* rutile TiO2 with 1 Ti replaced by Zn and 2 O by F in a supercell of 8 formula units, zero-stress geometry in C2/m, lowest-energy atomic arrangement found, directions of the perfect rutile cell, taking a ≤ b: r2SCAN+rVV10 (remark: this method missed its lab check; undoped rutile TiO2 comes out much too soft) polar soft-mode frequency ω_SM along a 74 cm-1, soft-mode frequency along the b axis 74 cm-1, wavenumber of the soft transverse optical phonon polarised along c 121 cm-1, Δε_soft/ε_ion along a 0.52, soft-mode fraction of the ionic dielectric constant along b 0.52, fraction of the c-axis ionic permittivity due to the soft mode 0.10
* SrTiO3 (perovskite), (001) film clamped to the lattice of SrNbO3, space group Ima2, pseudocubic axes a ≤ b: DFT (PBEsol) (remark: the same calculation in r2SCAN+rVV10 missed its lab check; the cell is polar, so this may be a frozen ferroelectric's response; r2SCAN+rVV10 missed a lab check of how strain shifts anatase's soft mode; omits the quantum motion that keeps real SrTiO3 non-polar) polar soft-mode frequency ω_SM along a 65 cm-1, soft-mode frequency along the b axis 65 cm-1, wavenumber of the soft transverse optical phonon polarised along c 67 cm-1, Δε_soft/ε_ion along a 0.26, soft-mode fraction of the ionic dielectric constant along b 0.26, fraction of the c-axis ionic permittivity due to the soft mode 0.15
* BaZrO3 (perovskite), (111) epilayer with -2% biaxial strain, sp. gr. P-1, pseudocubic a ≤ b ≤ c: DFT (LDA) (remark: the same calculation in r2SCAN+rVV10 missed its lab check; r2SCAN+rVV10 missed a lab check of how strain shifts anatase's soft mode) polar soft-mode frequency ω_SM along a 120 cm-1, soft-mode frequency along the b axis 120 cm-1, wavenumber of the soft transverse optical phonon polarised along c 131 cm-1, Δε_soft/ε_ion along a 0.31, soft-mode fraction of the ionic dielectric constant along b 0.14, fraction of the c-axis ionic permittivity due to the soft mode 0.30
* rutile TiO2 with 1 Ti replaced by Al and 1 O by F in a supercell of 8 formula units, pseudomorphic (110) film on IrO2, lowest-energy arrangement identified, monoclinic Cm, parent rutile axes, a ≤ b: DFT (LDA) (remark: the same calculation in r2SCAN+rVV10 missed its lab check; the cell is polar, so this may be a frozen ferroelectric's response; r2SCAN+rVV10 missed a lab check of how strain shifts anatase's soft mode; undoped rutile TiO2 comes out much too soft) polar soft-mode frequency ω_SM along a 68 cm-1, soft-mode frequency along the b axis 68 cm-1, wavenumber of the soft transverse optical phonon polarised along c 183 cm-1, Δε_soft/ε_ion along a 0.10, soft-mode fraction of the ionic dielectric constant along b 0.10, fraction of the c-axis ionic permittivity due to the soft mode 0.16